DFT results

We ran Boltzmann equation in r²SCAN on MgHg₄Te₅ (I-4m2, #119) (temperature: 100) (remark: without scattering by electrons) and found that its mean lattice thermal conductivity at 100 K by the Boltzmann equation in r2SCAN is 2.80 W/(m K), its lattice thermal conductivity in its worst direction at 100 K by the Boltzmann equation in r2SCAN is 2.05 W/(m K) and its ratio of the best direction's lattice thermal conductivity to the worst's at 100 K by the Boltzmann equation in r2SCAN is 1.54. When alpha-Bi₂O₃ (temperature: 100, grain: 2) is calculated with Boltzmann equation in r²SCAN+rVV10, the mean lattice thermal conductivity at 100 K by the Boltzmann equation in r2SCAN is 6.55 W/(m K), the lattice thermal conductivity in its worst direction at 100 K by the Boltzmann equation in r2SCAN is 5.09 W/(m K), the ratio of the best direction's lattice thermal conductivity to the worst's at 100 K by the Boltzmann equation in r2SCAN is 1.57, the mean width of the phonons, as a share of their frequency, at 100 K by the Boltzmann equation in r2SCAN is 0.88 %, the share of the lattice thermal conductivity that is tunnelling between modes at 100 K by the Boltzmann equation in r2SCAN is 1.71 % and the mean lattice thermal conductivity in grains of 2 nm at 100 K by the Boltzmann equation in r2SCAN is 0.623 W/(m K). When Ba3Mn2O8 (R-3m) (temperature: 100, grain: 150) is calculated with Boltzmann equation in r²SCAN (remark: without scattering by spins), the mean lattice thermal conductivity at 100 K by the Boltzmann equation in r2SCAN is 2.71 W/(m K), the lattice thermal conductivity in its worst direction at 100 K by the Boltzmann equation in r2SCAN is 2.47 W/(m K), the ratio of the best direction's lattice thermal conductivity to the worst's at 100 K by the Boltzmann equation in r2SCAN is 1.30 and the mean lattice thermal conductivity in grains of 150 nm at 100 K by the Boltzmann equation in r2SCAN is 2.01 W/(m K).